DFT results

1. Al2InAs3 [P3m1]: PET-OMAD-S (machine-learned potential) shear modulus (Hill average) 30.58 GPa, Young's modulus (Hill average) 78.79 GPa, elastic constant C11 108.5 GPa, elastic constant C12 41.94 GPa, elastic constant C13 34.06 GPa, elastic constant C33 121.4 GPa
2. RuMoCu2 [P4/mmm], at the lattice parameters of Ti2MoRu: DFT-PBEsol density of states within about 0.2 eV of the Fermi level 1.014 states/eV per atom, mean Fermi velocity 3.417 10⁵ m/s, Drude plasma energy (mean over directions) 5.409 eV, Drude plasma energy (in the basal plane) 5.749 eV, Drude plasma energy (along c) 4.657 eV, resistivity times mean free path, ρλ (mean over directions) 7.189 10⁻¹⁶ Ω m²
3. B1 zinc(II) selenide: TPSS (remark: doubtful) density of states within about 0.2 eV of the Fermi level 0.233 states/eV per atom
4. VNb2N3 [P-6m2]: DFT-PBEsol (remark: doubtful) resistivity from phonons at 300 K (in the basal plane) 26.32 μΩ cm, resistivity from phonons at 300 K (along c) 53.51 μΩ cm, electron-phonon coupling constant λ 0.107, electrons' mean free path at 300 K 20.42 nm
5. LiCd [Fd-3m], on the lattice of LiAl: DFT-PBEsol density of states within about 0.2 eV of the Fermi level 0.293 states/eV per atom, mean Fermi velocity 11.08 10⁵ m/s, Drude plasma energy (mean over directions) 7.924 eV, resistivity times mean free path, ρλ (mean over directions) 9.055 10⁻¹⁶ Ω m²
6. cubic rubidium hexafluorogermanate: DFT-PBEsol lowest optical phonon at the zone centre (negative if imaginary) 51.41 cm⁻¹
7. TaWGe2Si2 [P4/mmm]: DFT-r2SCAN (remark: without LO-TO splitting) top optical phonon 408 cm⁻¹
8. Ag2CuAl [P3m1]: DFT-PBE density of states within about 0.2 eV of the Fermi level 0.289 states/eV per atom, mean Fermi velocity 8.708 10⁵ m/s
9. B2 MnV: DFT-r2SCAN energy of formation -0.15 eV per atom
10. 2H-LiNbS2 [P63/mmc]: DFT-PBEsol elastic constant C33 135.8 GPa, elastic constant C44 53.86 GPa, Poisson's ratio (Hill average) 0.212, longitudinal speed of sound in a polycrystal 6.232 km/s, transverse speed of sound in a polycrystal 3.768 km/s, elastic Debye temperature 499.0 K
11. LaSi2Ge2 [P-3m1]: DFT-PBEsol density of states within about 0.2 eV of the Fermi level 0.550 states/eV per atom, shear modulus (Hill average) 32.64 GPa, Young's modulus (Hill average) 85.57 GPa, elastic constant C11 105.7 GPa, elastic constant C12 72.87 GPa, elastic constant C13 52.35 GPa
12. L12 scandium trialuminide: LAK density of states within about 0.2 eV of the Fermi level 0.281 states/eV per atom, mean Fermi velocity 8.542 10⁵ m/s